{"formula": "outward diffusion of F at the Ni/Si-terminated NiSi(010) surface", "case": "axes b < a < c, the most weakly bound atom of an adsorbed layer of 5.2 F atoms/nm² (3 per cell), with the others left on the surface, from its most stable site 2.15 to 4.3 Å deep to that up to 2.15 Å deep", "xc": "BEEF-vdW + harmonic transition-state theory on rescaled rev-vdW-DF2 geometries and vibrations", "remark": "not checked against measurements; a whole plane shifted sideways, so it may depend on the slab's size", "log10 of the rate coefficient in 1/s at 200 °C": 3.9, "log10 of the rate coefficient in 1/s at 300 °C": 5.5, "log10 of the rate coefficient in 1/s at 400 °C": 6.6}
{"formula": "Al adatom on free-standing monolayer SnO", "xc": "HSE06", "remark": "the same atoms are lower as another defect; depends on the cell's size; not checked against measurements", "neutral defect formation energy referenced to fcc Al [eV]": 1.12}
{"formula": "F-terminated 4H-SiC(000-1), one F per top C atom", "case": "etch step F(g) → F (on its neighbour Si), with the surface's C-Si parted (the first reaction of F• near the C-Si back bond of (*Si)3CF), surface unit cell of 0.98 nm²", "xc": "r2SCAN+rVV10", "remark": "on the hexagonally stacked one of this polytype's two terraces", "Si-F separation at the saddle point (bond formed in the reaction) [angstrom]": 3.26, "lower bound on ν‡, the imaginary frequency at the saddle point [1/cm]": 81}
{"formula": "amorphous InGaZnO_x (In/Ga/Zn molar ratio 5/1/6)", "case": "In atom (bonded to 5 O; 3.28 Å from the defect) at interstitial H (charge -1; as H on metal; nearest metals Zn at 1.6 Å, In at 2.0 Å, In at 3.3 Å, In at 3.3 Å and Zn at 3.4 Å)", "xc": "r2SCAN", "remark": "such values missed their lab check, which had only other elements; a learned potential made the glass; usually not the lowest form at this charge; the sign means little, as η is near 1", "¹¹⁵In NQCC (C_Q) [MHz]": -236, "electric field gradient asymmetry parameter": 0.97}
{"formula": "hydroxylated hexagonal La2O3(0001), with 10.0 OH per nm²", "case": "band of the La-O stretch of O bonded to Hf and three La (mixed with the La-O stretch of OH bonded to three La; the lower in wavenumber of 2 such; one mode per cell) at the reacting site after the step O-H* + O-HfCl3* → (O)2HfCl2* + HCl (earlier: HfCl4 binds at O-H and loses Cl as HCl), 1.2 nm² cell", "xc": "rev-vdW-DF2", "remark": "not checked against measurements; one of several forms of this termination; the product may have lower forms; less sure, as it couples to atoms that were held", "surface-normal component of the infrared intensity per cell [km/mol]": 0.7}
{"formula": "SiI* dissociation into I* and Si* on the Si-terminated HfSi (210) slab, axes labelled so that b < c < a", "xc": "RPBE//rev-vdW-DF2", "energy barrier for the surface reaction from the adsorbed initial state [eV]": 0.10}
{"formula": "wurtzite AlN", "sg": "P63mc", "case": "Pd on Al's site, charge -2, spin 1/2, about Cs symmetry, nucleus: Al with 4 N at 1.82 to 1.91 Å, 3.11 Å from the atom with the most spin, mean of 2 alike", "xc": "HSE06", "remark": "the isotropic part lacks core polarization", "²⁷Al Fermi contact coupling A_iso [MHz]": 2.06, "²⁷Al anisotropic hyperfine constant b (A∥ = a + 2b) [MHz]": -0.58}
{"formula": "amorphous InGaZnO_x (In/Ga/Zn molar ratio 3/2/1)", "case": "In atom (bonded to 5 O; 3.88 Å from the defect) at interstitial H (charge -1; as H on metal; nearest metals Zn at 1.8 Å, In at 1.9 Å, Ga at 2.6 Å, Ga at 3.0 Å and In at 3.0 Å)", "xc": "r2SCAN", "remark": "such values missed their lab check, which had only other elements; a learned potential made the glass; usually not the lowest form at this charge", "¹¹⁵In NQCC (C_Q) [MHz]": -131, "electric field gradient asymmetry parameter": 0.59}
{"formula": "Si/Ti-terminated (131) surface of C54-type TiSi2 containing one Pd-on-Ti point defect 4.6 Å deep", "case": "indices refer to a cell with a < b < c", "xc": "rev-vdW-DF2", "remark": "this method missed its lab check on pure metals", "Pd-for-Ti substitution energy vs. solid palladium and titanium [eV]": 1.21}
{"formula": "shorted FeCAP made of (001)-oriented Pca21 HfO2 and Mo(110) electrodes", "case": "8 cation planes thick, bcc Mo strained to fit the film, abrupt single-domain model, polarization counted from cubic fluorite, with 1 O added for each outermost cation at its top interface, polarized toward the top interface", "xc": "RPBE on r2SCAN+rVV10 geometries", "remark": "not checked against measurements", "change in electron barrier height at the top interface relative to the stoichiometric interface [eV]": -0.45}
{"formula": "ZrSi2", "sg": "#63", "case": "vacancy-assisted Y migration, on Zr's site, paired with a Zr vacancy, axes c < a < b, rich limits from the pure elements or spontaneous vacancy formation, competing phases ignored", "xc": "optB86b-vdW on r2SCAN geometries", "remark": "the same calculation in r2SCAN missed its lab check; diffusion in real samples may be far faster", "activation energy of diffusion with equilibrium vacancies, Zr-rich [eV]": 8.61, "activation energy of diffusion with equilibrium vacancies, Si-rich [eV]": 6.60}
{"formula": "one N atom on free-standing graphene with a divacancy whose 4 rim atoms each carry one H", "xc": "HSE06-D3(BJ) on r2SCAN+rVV10 geometries", "remark": "barely checked against measurements; a lower state that displaces an atom of the sheet isn't counted", "energy required to remove the atom from its most stable site to the free-atom state [eV]": 1.65, "ΔE relative to ½ N2, deepest site [eV]": 3.22, "relative stability vs an adatom on the pristine sheet at the deepest site (negative = more stable) [eV]": -1.24}
{"formula": "hydroxyl-covered (0001) face of alpha-Al2O3 with 15.3 bridged OH groups/nm²", "case": "band of the bend of OH bonded to two Al (mixed with the bend of OH bonded to two Al and Mo; the 4th highest in wavenumber of 7 such; one mode per cell) at the reacting site before the step O-H* + (O)2MoF4* → (O)3MoF3* + HF (earlier: MoF6 binds at O-H and loses F as HF, then the grafted group loses F as HF to another O-H), 1.4 nm² supercell", "xc": "PBEsol", "remark": "not checked against measurements; rough, from few k-points", "absolute IR intensity A per cell (E ∥ surface, both directions summed) [km/mol]": 24}
{"formula": "ZrHfO4", "sg": "#7", "case": "La–La defect pair (La_{Zr}–La_{Hf}), alloy with ordered site occupancies, energetically preferred defect structure taken separately for each charge", "xc": "r2SCAN", "remark": "the pair may not be bound; its two charges lie on unlike sites or axes; not checked against measurements", "(0/2-) level relative to the valence band maximum [eV]": 0.35, "pressure coefficient of the (0/-2) transition level relative to the valence band maximum [meV/GPa]": 1, "shift per unit pressure of the (0/-2) trap depth measured from the conduction band edge, E_C − E_T [meV/GPa]": 12}
{"formula": "hydrogenated amorphous silicon carbide (a-SiC:H, 42 at.% H, Si40C44H60 cell)", "case": "reaction Si-C + HBr → Si-Br + H-C of one molecule with one Si-C bond, for one 1.9 Å bond chosen for a low-energy transition state, attacked Si bonded to 4 C, leaving C bonded to 4 Si at 84°, 104° and 136° to that bond", "xc": "transition-state theory on r2SCAN+rVV10", "remark": "not checked against measurements; the glass is a bond-switching model; the highest of 2 saddles; the molecule is no longer intact at the start; rough, as the saddle's unstable mode wasn't resolved; no tunnelling or back reaction", "log10 of the attempt frequency in s⁻¹ at 25 °C, including the zero-point energy factor": 11.7, "log10 rate coefficient (s⁻¹, molecule already at the bond, 400 °C)": 8.1, "log10 of the attempt frequency in s⁻¹ at 400 °C, including the zero-point energy factor": 12.1, "log10 rate coefficient (s⁻¹, molecule already at the bond, 900 °C)": 9.9, "log10 of the attempt frequency in s⁻¹ at 900 °C, including the zero-point energy factor": 12.2}
{"formula": "bare monoclinic HfO2(-111)", "case": "ordered monolayer of the carboxylic acid C8H8O2 (R-COOH → RCOO* + H*, R = benzyl, H* on a surface anion)", "xc": "BEEF-vdW on rev-vdW-DF2 geometries", "remark": "this kind of calculation missed its lab check", "optimal packing density in terms of energy per molecule, comparing 2.29 and 4.58 [molecules/nm²]": 2.29}
{"formula": "CuAl2", "sg": "I4/mcm", "case": "C16 structure, in tension along [100], other stresses relaxed", "xc": "RPBE", "σ_true at 11.2% tensile strain [GPa]": 10.2, "σ_true at 11.9% tensile strain [GPa]": 10.1, "σ_true at 12.5% tensile strain [GPa]": 9.48}
{"formula": "Ga2O3 in the amorphous state", "case": "Ga atom (neighbours O at 1.88, 1.88, 2.04 and 2.05 Å; H at 1.55 Å; nearest metal Ga at 2.89 Å; 1.55 Å from the defect) at an O vacancy holding one H (charge -1; as H on metal; the missing O was bonded to 3 Ga; nearest metals Ga at 1.5 Å, Ga at 1.8 Å, Ga at 2.2 Å, Ga at 3.3 Å and Ga at 3.4 Å)", "xc": "LAK on r2SCAN geometries", "remark": "such values missed their lab check; a learned potential made the glass; metals trap two of the electrons", "⁷¹Ga C_Q [MHz]": -22.9, "electric field gradient asymmetry parameter": 0.71}
{"formula": "C", "sg": "#227", "case": "Si on C's site at the 90° Shockley partial, Burgers vector 1/6⟨112⟩, line along ⟨110⟩, glide plane (111), core structure: glide set, with the double-period reconstruction, one defect per 10.1 Å of line", "xc": "r2SCAN", "remark": "this method missed its lab check in Si", "binding energy to the dislocation in charge state 0 (positive = attractive) [eV]": 2.62}
{"formula": "otherwise chlorine-terminated Ge(001) 2x1 surface", "case": "reaction H2O(g) → OH* + H* (dissociative adsorption) at the two atoms of one dimer (bare Ge and bare Ge), surface cell area 2.56 nm²", "xc": "transition-state theory on rev-vdW-DF2//r2SCAN+rVV10", "remark": "r2SCAN+rVV10 missed its lab check on barriers", "base-10 logarithm of the per-site rate (s⁻¹, per free site) of barrier crossing from the gas at 1 Torr and 300 °C": 0.5, "base-10 logarithm of the per-site rate (s⁻¹, per free site) of barrier crossing from the gas at 1 Torr and 400 °C": 0.8, "base-10 logarithm of the per-site rate (s⁻¹, per free site) of barrier crossing from the gas at 1 Torr and 500 °C": 0.9, "log₁₀ of the first-order rate constant for reaction from the adsorbed state, in s⁻¹, at 300 °C": 2.6, "log₁₀ of the first-order rate constant for reaction from the adsorbed state, in s⁻¹, at 400 °C": 4.1, "log₁₀ of the first-order rate constant for reaction from the adsorbed state, in s⁻¹, at 500 °C": 5.3}
{"formula": "amorphous InGaZnO_x (In/Ga/Zn molar ratio 1/3/6)", "case": "H atom (neighbours Ga at 1.74 Å (which has 3 O), Zn at 1.81 Å (3 O); nearest O at 2.72 and 2.82 Å) at an O vacancy holding one H (charge 0; as H on metal; the missing O was bonded to 2 Ga and 2 Zn; nearest metals Zn at 2.0 Å, Zn at 2.1 Å, Ga at 2.1 Å, Ga at 2.3 Å and Zn at 3.1 Å)", "xc": "LAK on r2SCAN geometries", "remark": "a learned potential made the glass; this form is never the stable one in HSE06", "s contribution to the local spin moment in the PAW sphere [electrons]": 0.012}
{"formula": "the aqueous cleavage of the Si-O bond of SiH2(SiH3)-OH (a cluster model of silicon) by acid hydrolysis with H3O⁺", "case": "3 further explicit waters, etchant at 1 mol/L, associative path", "xc": "r2SCAN-D4/SMD//B3LYP-D4", "remark": "this method missed its lab check; probably too high, as the hydronium must stay beside the bond", "overall free-energy barrier ΔG‡ (25 °C, largest climb from the reactants or any earlier minimum) [kJ mol⁻¹]": 49.6, "decadic logarithm of the Eyring–Polanyi rate per bond in s⁻¹ at 25 °C with etchant at 1 mol dm⁻³": 4.1}
{"formula": "polar orthorhombic (Pca21) ZrO2 with Ce on 12.5% of the cation sites", "case": "(111) film at 0% biaxial strain, one quasi-random Zr28Ce4O64 cell, uniform polarization reversal through the tetragonal structure", "xc": "HSE06 on r2SCAN+rVV10 geometries", "remark": "not checked against measurements", "switching barrier E_b [meV per formula unit]": 24.6}
{"formula": "Pca2₁ Hf0.5Zr0.5O2", "case": "+1% biaxially strained (011) film, disorder represented by a single Hf16Zr16O64 SQS, concerted polarization flip via Pbcm as the oxygens pass between cations from one side of their plane to the other", "xc": "r2SCAN+rVV10", "average relative displacement of anions and cations on polarization reversal [angstrom]": 0.711, "mean effective charge of an anion over its switching displacement [e]": -2.04}